* PbO, sheet, +1% biaxial strain in its plane: HSE06@PBE theoretical smallest direct gap 3.455 eV